* N4Si2Sn [No. 11]: TPSS electron band mass 0.39 m_0